Simulation summary

Within PBEsol, FLi2MnO2 in #9 (biaxial ε∥ = -2%, (001) plane) is found to have a distance from oxygen to the furthest atom in its first coordination sphere of 2.215 Å and an ε⊥ (normal to the (001) plane) of 0.969 %.

Within PBE+D3(BJ), TaReSe3Te in P3m1 is found to have a cell length a of 3.452 Å, a cell parameter along the c axis of 12.58 Å, a mass density of 9.362 g/cm3, a mean nearest-neighbour distance of 2.587 Å, a smallest first-neighbour distance of rhenium of 2.527 Å and a distance from rhenium to the furthest atom in its first coordination sphere of 2.528 Å.